Simulation summary

| compound | symmetry | system | functional | remark | result |
|---|---|---|---|---|---|
| trigonal GeSiC | No. 156 | -3% [0001] uniaxial strain | PBEsol | without LO-TO splitting | maximum zone-center phonon frequency (no LO-TO splitting) 767 1/cm |
| Al3NP2 | C222 | - | r²SCAN | - | atomic volume 16.5 Å3/atom |
| AlSnCu | Ima2 | - | WC | - | calculated electronic band gap 0.00 eV |
| tetragonal BeAg2TiS4 | No. 121 | -2% [100] uniaxial strain | HSE06 | - | unit-cell edge length c 11.84 Å; crystallographic density D_x 4.112 g/cc; mean nearest-neighbor separation 2.257 Å; shortest bond length from Ti to its first coordination sphere 2.279 Å; first-shell Ti bond distance (max.) 2.279 Å; average lateral strain 0.810 % |
| In2GaAlSb2P2 | P1 | - | PET-OMat-S+D3(BJ) (machine-learned potential) | - | ΔH_f -0.17 eV atom⁻¹ |
| monoclinic zinc tantalate (ZnTa2O6) | No. 5 | - | WC | doubtful | electron effective mass 1.00 m_0 |
| hexagonal ordered Hg0.5Zn0.5Se | No. 186 | - | PET-OMAD-S (machine-learned potential) | - | ΔH_f -0.41 eV atom⁻¹ |
| rhombohedral CsYSeTe | No. 160 | same cell size and shape as CsAcSeTe | HSE06+BSE | - | electron–hole binding energy of the lowest direct excitonic state 0.475 eV; energy of the lowest optically active exciton 2.503 eV |